First-principles data

| compound | symmetry | functional | elastic stiffness coefficient c33 [GPa] | elastic stiffness coefficient c44 [GPa] | Poisson's ratio (Voigt–Reuss–Hill average) | longitudinal sound velocity v_l (polycrystalline) [km s⁻¹] | transverse sound velocity v_t of the polycrystalline aggregate [km s⁻¹] | Debye temperature (elastic) [K] |
|---|---|---|---|---|---|---|---|---|
| WPt5 | P-62m | DFT-HSE06 | 484.5 | 23.95 | 0.410 | 4.233 | 1.655 | 226.0 |